Computed values

formula, symmetry, system, theory, remark, result
isolated Co adatom on Ta(110) whose top layer contains Pt at a fraction of 1/4, -, -, RPBE, the same calculation in r2SCAN+rVV10 missed its lab check on metal adatoms; the added element's arrangement is assumed, energy change on adsorbing an isolated atom on the surface (negative if bound) -3.990 eV
Al8SbAs7, F-43m, "Ca on Al's site, an ordered alloy, on the 16e site with 4 As neighbours at a mean 2.48 Å", DD-RSH-CAM, may be too deep; this method missed its lab check, ε(0/-) − Ev 0.21 eV; Ec − ε(0/-) 1.57 eV
solid Fe(tmeda)(C6H14N3)2 (C6H14N3 has SMILES CC[N-]N=NC(C)(C)C), -, "molecular crystal, space group Pna21, 4 formula units per primitive cell, an ordered model of a disordered crystal", rev-vdW-DF2, -, volumetric mass density 1.177 g/cc; shortest lattice parameter 8.877 angstrom; second-shortest cell length 15.814 angstrom; largest lattice constant 17.230 angstrom
bond-breaking step CH3CH(CH3)OH* → CH3C(CH3)OH* + hydrogen adatom on iridium (111) with a preadsorbed CO density of 7.8 nm⁻², -, lateral cell area: 1.03 nm², harmonic transition-state theory on RPBE//rev-vdW-DF2, "the layer rearranges into a higher form than its reference, and a lower one may exist; the barrier may be too high, as the path starts above the reactants' lowest state; the barrier may be too low, as DFT didn't follow the whole path; may be too fast, as any rise to the separated fragments isn't counted; the reactant is unbound in this method, so this means little", log10 of the forward rate constant in s⁻¹ at 200 °C 6.1; log10 of the forward rate constant in s⁻¹ at 300 °C 7.3; log10 of the forward rate constant in s⁻¹ at 400 °C 8.2
monoclinic zirconium oxide, -, "interstitial O complexed with interstitial O, charge -2, C1 symmetry, local vibrational mode: the only one, mainly a stretch of O-O", DFT-r2SCAN, "its lab check passed, but had no case like this", harmonic frequency 938 cm-1; harmonic frequency with ¹⁸O replacing ¹⁶O at both O sites of the defect 886 cm-1
"HfO2(001) (monoclinic, fluorinated, bridging F: 7.6 nm⁻²)", -, "N atom (bonded to 2 H and N, and to Hf of the surface; donating an H bond to F; one of 2 alike) of intact adsorbed N2H4, at a coverage of 0.95/nm²", r²SCAN+rVV10, "one of several forms of this termination; the surface is metastable, as it has a lower form", d_N-H 1.02 angstrom; r(N-N) 1.44 angstrom; N(adsorbate)-Hf(surface) bond distance 2.46 angstrom; H···A contact length of the donated hydrogen bond (A = F) 2.04 angstrom; z coordinate relative to the highest non-hydrogen atom of the slab without adsorbate 0.7 angstrom
MgZnSe2, "P-4m2, no. 115", "As-on-Mg substitution, ordered phase of the alloy", DFT-HSE06, -, ZPL energy for hole capture by the 0 charge state 1.99 eV; E_rel (h⁺ capture at q = 0) 0.99 eV; mean energy of the phonons coupled to hole capture by a centre of charge 0 16 meV; lower limit on the Huang–Rhys factor for hole capture by a center of charge 0 63.0; classical NMP hole-capture barrier (initial charge state 0) 0.25 eV; peak photon energy emitted if hole capture by the 0 charge state is radiative 1.00 eV
α-cristobalite SiO2(101) surface with 4.9 single silanol groups/nm², -, "reaction O-AlMe(OiPr)* + NH2 → O-AlMe(OCMe2)* + NH3 (hydrogen abstraction by a radical; following O-H* + AlMe2(OiPr) → O-AlMe(OiPr)* + CH4; the grafted Al is bonded to one O and one OH of the surface), lateral cell size 1.63 nm²", r²SCAN+rVV10, no other adsorption site was searched, vibrational zero-point contribution to the adsorption energy ΔE_ads in the pre-reaction complex 0.12 eV
zircon-type ZrSiO4, -, "La-on-Zr substitution complexed with a N-on-O substitution, charge +1, spin 1/2, about C1 symmetry, nucleus: O with 1 Si at 1.60 Å and 2 Zr at 2.12 to 2.50 Å, 2.28 Å from the atom with the most spin", r²SCAN on HSE06 geometries, "a lower, rearranged state exists", eQV_zz/h at the ¹⁷O nucleus 3.35 MHz; Voronoi atomic spin population ρ 0.119 electrons
gas-phase protolysis Cu(P(CH3)3)Cp + HCOOH → Cu(P(CH3)3)(HCOO) + CpH, -, -, ωB97X-D3(BJ), -, S(TS) − S(separated reactants) at 298 K and 1 bar on the singlet spin surface -146.9 J/(mol K); zero-point energy correction to the activation enthalpy from separated reactants (singlet pathway) -13.0 kJ mol⁻¹
oxygen vacancy in 1:1:1 amorphous In-Ga-Mg oxide (In:Ga:Mg cation ratio), -, averaged over sites, HISS, "a learned potential made the glass; leaves out levels buried in the valence band, so may be too shallow", "EKS − E_CBM for the filled defect level, q = 0 -2.19 eV"
F on O's site in amorphous In-Ga-Zn oxide (In:Ga:Zn = 3:1:1), -, -, HISS, "a learned potential made the glass; not checked against measurements; the sites that gave a value needn't be typical; some of the neutral vacancies are shallow in r2SCAN, and may ionise in a larger cell", "standard deviation over sites of the Fermi level, counted upwards from the conduction band minimum, at which the ion takes two electrons and parts into a neutral O vacancy and a distant ion (charge +1) 0.38 eV"